Computed values

Compound & Symmetry & Theory & Result \\
\hline
monoclinic vanadium triiodide & #15 & r2SCAN+U+rVV10 & m_e*[010] 13 m0; [101]-direction electron mass 34 m0 \\
monoclinic K2TmYO4 & #10 & DFT-r2SCAN & m_e* at 8° from [10−1] 0.65 m0; m_e* at 13° from [101] 0.75 m0; m_e*[010] 0.76 m0 \\
monoclinic CsSbCl4 & #12 & r2SCAN+rVV10 & m_e*[010] 0.78 m0; effective electron mass at 21° to the ab-plane normal 2.3 m0; m_e* at 6° from [10−1] 11 m0 \\
monoclinic AgSn2BrCl4 & #12 & r2SCAN+rVV10 & m_e*[010] 0.43 m0; electron effective mass at 6° from the c axis 0.51 m0; m_e* at 6° from the (100) plane normal 1.3 m0 \\
monoclinic C10H8Cl2N2O2 & #9 & r2SCAN+rVV10 & m_e* at 16° from [10−1] 1.8 m0; m_e*[010] 4.5 m0; m_e* at 16° from [101] 5.2 m0 \\
monoclinic RbC2O2 & #12 & DFT-r2SCAN & electron m* (∥ c) 3.3 m0; m_e* (⊥ bc) 6.5 m0; m_e*[010] 12 m0 \\
trigonal LiMgMoCl6 & #163 & r2SCAN+U & m_e* (∥ ab) 12 m0; electron m* (∥ c) 9.2 m0 \\
triclinic C12H10ClFN2O2 & #2 & r2SCAN+rVV10 & electron effective mass at 18° from the normal to the ac plane 3.7 m0; m_e* at 11° from [10−1] 6.0 m0; m_e* at 14° from [111] 31 m0 \\
CuPtGaO4 & Imma & DFT-r2SCAN & electron effective mass along a 0.53 m0; electron m* (∥ c) 0.62 m0; m_e*[010] 0.93 m0 \\
YScCS & P63mc & DFT-r2SCAN & m_e* (∥ ab) 0.26 m0; electron m* (∥ c) 0.75 m0 \\
monoclinic CsScGeS3 & #11 & r2SCAN+rVV10 & m_e*[010] 0.20 m0; electron effective mass at 8° from the c axis 3.2 m0; m_e* at 8° from the (100) plane normal 6.2 m0 \\
HoMoB4 & Pbam & DFT-r2SCAN & electron effective mass along a 0.44 m0; electron m* (∥ c) 0.46 m0; m_e*[010] 0.90 m0 \\
trigonal RbDyW2O8 & #164 & DFT-r2SCAN & m_e* (∥ ab) 1.1 m0; electron m* (∥ c) 5.6 m0 \\
tetragonal bismuth titanate & #139 & DFT-r2SCAN & m_e* (∥ ab) 0.64 m0; electron m* (∥ c) 10 m0 \\
tetragonal Zr2Ni2InSb & #122 & DFT-r2SCAN & m_e* (∥ ab) 0.64 m0; electron m* (∥ c) 0.59 m0 \\
CdSO4·H2O & P21/c & DFT-r2SCAN & m_e* at 11° from the (100) plane normal 0.51 m0; m_e*[010] 0.52 m0; electron effective mass at 11° from the c axis 0.56 m0 \\
moschelite (HgI) & I4/mmm & r2SCAN+rVV10 & m_e* (∥ ab) 0.78 m0; electron m* (∥ c) 0.087 m0 \\
tetragonal Rb3SiH7 & #127 & DFT-r2SCAN & m_e* (∥ ab) 0.69 m0; electron m* (∥ c) 0.77 m0 \\
trigonal LaPdSbO6 & #163 & DFT-r2SCAN & m_e* (∥ ab) 2.9 m0; electron m* (∥ c) 4.0 m0 \\
orthorhombic CuRhGeS4 & #74 & DFT-r2SCAN & electron effective mass along a 0.38 m0; electron m* (∥ c) 0.40 m0; m_e*[010] 0.63 m0 \\
tetragonal Na2LiOCl & #123 & DFT-r2SCAN & m_e* (∥ ab) 0.39 m0; electron m* (∥ c) 0.54 m0 \\
monoclinic Li5TcO5 & #12 & DFT-r2SCAN & electron effective mass at 8° from the c axis 1.1 m0; m_e* at 8° from the (100) plane normal 3.5 m0; m_e*[010] 6.2 m0 \\
monoclinic Rb2HoYS4 & #10 & r2SCAN+rVV10 & effective electron mass at 5° to the ab-plane normal 0.69 m0; effective electron mass m*_e (⊥ to that direction) 0.51 m0 \\
hexagonal Zr6SnO2F22 & #186 & DFT-r2SCAN & m_e* (∥ ab) 45 m0; electron m* (∥ c) 17 m0 \\